First-principles data

MACE-MPA-0 (machine-learned potential) run on Sc4La3BiO12 (No. 1) finished: K_0 = 120 GPa
PET-OMAD-S (machine-learned potential) run on LiAgAl2Se4 (No. 121) finished: K_0 = 49 GPa
PBEsol run on NiInSn (No. 46) finished: K_0 = 102 GPa
MACE-MPA-0 (machine-learned potential) run on Bi3SbO8 (No. 2) finished: K_0 = 93 GPa
PET-OMat-S (machine-learned potential) run on PdNi2Ga (P4/mmm) finished: K_0 = 169 GPa
PBEsol run on La5YSc2O12 (P1) finished: K_0 = 134 GPa
PET-MAD-S 1.6 (machine-learned potential) run on Mo6CuAl (Pm-3) finished: K_0 = 195 GPa
HSE06 run on WRuN2 (No. 156) (remark: doubtful: it relaxed to a cell whose proportions differ from the given one's by over 8%) finished: K_0 = 301 GPa
SevenNet-0 (machine-learned potential) run on YMn2O6 (No. 162) finished: K_0 = 135 GPa
PBEsol run on AlB2P2As (I-4m2) finished: K_0 = 124 GPa
PET-OMat-S (machine-learned potential) run on Y4ZrTa3As4 (C2/m) finished: K_0 = 106 GPa
HSE06 run on NaCuS (No. 194) finished: K_0 = 48 GPa
PET-OMat-S (machine-learned potential) run on CdHgZnS3 (No. 8) finished: K_0 = 56 GPa
HSE06 run on Sc2SnN3 (No. 71) finished: K_0 = 178 GPa
PBEsol run on MoGeSi (No. 12) finished: K_0 = 199 GPa
LDA run on WS2O (No. 191) finished: K_0 = 111 GPa